Compound  Case  Theory  Remark  Result
pre-reactive complex for gas-phase ligand exchange between AlF3 and Si2H6 to form AlHF2 and SiH3SiH2F  2S+1 = 1  ωB97X-D3(BJ)  -  Al-F distance (bond that the reaction breaks) 1.65 Å; Al-F Mayer bond order (bond that the reaction breaks) 1.07; Si-H distance (bond that the reaction breaks) 1.53 Å; Si-H Mayer bond order (bond that the reaction breaks) 0.68; Al-H distance (bond that the reaction forms) 1.84 Å; Al-H Mayer bond order (bond that the reaction forms) 0.27
the gas-phase dissociation C2H5Cl⁺ → CH2ClCH2 + H⁺  parent molecule: chloroethane  ωB97M-V//ωB97X-D3(BJ)  not checked against measurements  dissociation energy at 0 K 6.93 eV